{"compound": "Na2Ba9Sn3O4", "space_group": "Cmmm", "system": "(100) surface", "method": "r²SCAN+rVV10", "surface energy [J/m2]": 0.68}
{"compound": "Ag8PbMg16CdGa6S32", "space_group": "P-42m, #111", "system": "(110) facet", "method": "r2SCAN", "surface energy [J/m2]": 0.58}
{"compound": "AlSb", "space_group": "P63mc", "system": "(21-30) surface", "method": "r2SCAN", "surface energy [J/m2]": 0.69}
{"compound": "AlNbMoO6", "space_group": "Cmmm", "system": "(100) surface", "method": "r²SCAN+rVV10", "surface energy [J/m2]": 1.35}
{"compound": "Y2Hf2N3", "space_group": "C2/m", "system": "(001) surface", "method": "r2SCAN", "surface energy [J/m2]": 1.80}
{"compound": "GaAlSe3", "space_group": "R3m, #160", "system": "(0001) facet", "method": "r²SCAN+rVV10", "remark": "may be polar", "surface energy [J/m2]": 0.24}
{"compound": "Pb2HfO4", "space_group": "R-3m, #166", "system": "(11-23) facet", "method": "r²SCAN+U", "remark": "perhaps lowered by a distortion", "surface energy [J/m2]": 0.10}
{"compound": "La2TiN3", "space_group": "C2/c, #15", "system": "(010) facet", "method": "r2SCAN", "surface energy [J/m2]": 0.91}
{"compound": "Cs2Rb2PdTe2Cl2", "space_group": "Cmcm, #63", "system": "(031) facet", "method": "r²SCAN+rVV10", "surface energy [J/m2]": 0.37}
{"compound": "LaPd5", "space_group": "P6/mmm, #191", "system": "(10-10) facet", "method": "r2SCAN", "surface energy [J/m2]": 1.46}
{"compound": "(NH4)3KSn4F12", "space_group": "P1, #1", "system": "(100) facet", "method": "r2SCAN", "surface energy [J/m2]": 0.23}
{"compound": "Cs4Bi2O5", "space_group": "P-1, #2", "system": "(001) facet", "method": "r²SCAN+rVV10", "surface energy [J/m2]": 0.24}